crystal & symmetry & case & method & result \\
\hline
CrMoN2 & P3m1 & -3% uniaxial strain along [1-100], other dimensions held & PET-OMat-S (machine-learned potential) & E(ε) − E(0) 11.82 meV per atom; uniaxial normal stress (compression negative) -15.58 GPa \\
Hf2P3I3 & Pm, no. 6 & +2% equibiaxial strain in (001) & rev-vdW-DF2 & E(ε) − E(0) 4.433 meV per atom; mean in-plane stress σ∥ (positive = tensile) 1.103 GPa \\